Calculated properties

Q: What does PBEsol give for Ag1 Au1 Pd1 Sn1 (1 0 0) (Pmn21) (7.0 Å thick)?
A: The γ_surf is 0.91 J m⁻².

Task: estimate the PBEsol result for the (100) surface of Ga4AlAs5 (I-4) (9.0 Å film).
Answer: γ_surf 0.97 J m⁻²

Q: What does MACE-MPA-0 (machine-learned potential) give for Cs1 In1 O2 (11-20) (P63/mmc) (3.4 Å thick)?
A: The γ_surf is 0.12 J m⁻².

In experiments on Au (Fm-3m), the mean surface energy is 1.35 J/m².
Task: estimate the rSCAN result for the (0 0 1) surface plane of gold (Au) (8.2 Å thick) (remark: doubtful: it includes the strain energy of another functional's geometry).
Answer: γ_surf 0.99 J m⁻²

Task: estimate the PET-OMAD-S (machine-learned potential) result for the (11-20) surface of InGa2Sb2Bi (P3m1) (4.5 Å film).
Answer: γ_surf 0.38 J m⁻²

Q: What does revPBE+D3(BJ) give for the (101) surface of Bi2O2Se (I4/mmm) (3.7 Å film) (remark: doubtful: it includes the strain energy of another functional's geometry)?
A: The γ_surf is 0.93 J m⁻².

Q: What does rVV10 give for ferroelectric orthorhombic hafnium oxide (1 0 0) (7.8 Å thick) (remark: doubtful: it includes the strain energy of another functional's geometry)?
A: The γ_surf is 1.57 J m⁻².

Q: What does CHGNet 0.3.0 (machine-learned potential) give for the (110) surface of zinc-blende GaBi (F-43m) (9.0 Å film)?
A: The γ_surf is 0.22 J m⁻².

Q: What does PBE give for Cu1 Ga1 S1 Se1 (11-20) (P3m1) (3.9 Å thick)?
A: The γ_surf is 0.11 J m⁻².

Q: What does PBEsol give for Al1 Ga1 O3 (11-20) (R3c) (7.3 Å thick)?
A: The γ_surf is 1.78 J m⁻².

Task: estimate the r²SCAN result for the (110) surface of cubic SbNa3 (Fm-3m) (8.0 Å film).
Answer: γ_surf 0.47 J m⁻²

Task: estimate the PBE result for C2 Hf1 Si1 (11-20) (R3m) (8.3 Å thick).
Answer: γ_surf 1.45 J m⁻²

Q: What does PBEsol give for Al4 Ga1 Sb5 (11-20) (R3m) (6.5 Å thick)?
A: The γ_surf is 0.64 J m⁻².

Q: What does MACE-MPA-0 (machine-learned potential) give for Ge2 Pt1 Zr1 (0 1 0) (Pmn21) (12.5 Å thick)?
A: The γ_surf is 1.12 J m⁻².

Task: estimate the PET-OMat-S (machine-learned potential) result for Au1 Ge2 Sb1 Te5 (11-20) (P3m1) (6.5 Å thick).
Answer: γ_surf 0.25 J m⁻²

Q: What does PBE give for 3C-aluminum nitride (1 1 0) (7.7 Å thick) (remark: doubtful: it includes the strain energy of another functional's geometry)?
A: The γ_surf is 2.29 J m⁻².

As measured, NbC (Fm-3m) has a mean surface energy of 2.35 J/m².
Task: estimate the PBE result for B1 niobium carbide (0 0 1) (17.9 Å thick).
Answer: γ_surf 1.39 J m⁻²

Task: estimate the PET-MAD-S 1.6 (machine-learned potential) result for Al1 In2 Sb3 (11-20) (P3m1) (6.7 Å thick).
Answer: γ_surf 0.53 J m⁻²

When Co (Fm-3m) is measured, the mean surface energy is 1.95 J/m² (solid-vapour, near melting point).
Q: What does SevenNet-l3i5 (machine-learned potential) give for the (110) surface of Co (Fm-3m) (6.2 Å film)?
A: The γ_surf is 2.74 J m⁻².

Task: estimate the optB88-vdW result for Al1 Co1 Rh1 Ti1 (1 1 0) (P4mm) (8.5 Å thick) (remark: doubtful: it includes the strain energy of another functional's geometry).
Answer: γ_surf 1.74 J m⁻²

Task: estimate the PBE result for the (010) surface of Ta4WC5 (Immm) (8.8 Å film) (remark: doubtful: it includes the strain energy of another functional's geometry).
Answer: γ_surf 1.58 J m⁻²

Task: estimate the LDA result for Mo1 N1 Ta1 (1 0 0) (P4/nmm) (4.6 Å thick) (remark: doubtful: it includes the strain energy of another functional's geometry).
Answer: γ_surf 3.69 J m⁻²

Q: What does LDA give for Ni1 Pt1 Si2 (1 1 0) (P4mm) (6.9 Å thick) (remark: doubtful: it includes the strain energy of another functional's geometry)?
A: The γ_surf is 1.09 J m⁻².

Task: estimate the PET-OMAD-S (machine-learned potential) result for C1 Ge3 Si2 (11-20) (P3m1) (7.4 Å thick).
Answer: γ_surf 0.95 J m⁻²

Q: What does LDA give for the (1 0 0) surface plane of aluminum tantalate (AlTaO4) (C2/m) (5.8 Å thick) (remark: doubtful: it includes the strain energy of another functional's geometry)?
A: The γ_surf is 0.96 J m⁻².

Q: What does r²SCAN give for Co1 Nb4 Si1 (1 0 1) (P4/mcc) (7.7 Å thick) (remark: doubtful: it includes the strain energy of another functional's geometry)?
A: The γ_surf is 2.55 J m⁻².

Q: What does rVV10 give for the (0 0 1) surface plane of thorium dodecaboride (ThB12) (Fm-3m) (11.3 Å thick) (remark: doubtful: it includes the strain energy of another functional's geometry)?
A: The γ_surf is 3.66 J m⁻².

Q: What does PBEsol give for trigonal potassium hexafluorogermanate (10-10) (14.6 Å thick)?
A: The γ_surf is 0.21 J m⁻².

Q: What does vdW-DF give for Ag1 Au1 (11-20) (R-3m) (5.7 Å thick)?
A: The γ_surf is 0.97 J m⁻².

Task: estimate the rev-vdW-DF2 result for In2 N5 Sc3 (0 1 0) (Immm) (4.5 Å thick) (remark: doubtful: it includes the strain energy of another functional's geometry).
Answer: γ_surf 1.19 J m⁻²

Q: What does PBEsol give for L12 NiAu3 (1 1 1) (Pm-3m) (9.1 Å thick)?
A: The γ_surf is 1.17 J m⁻².

Q: What does WC give for c-boron phosphide (1 1 0) (11.2 Å thick) (remark: doubtful: it includes the strain energy of another functional's geometry)?
A: The γ_surf is 2.22 J m⁻².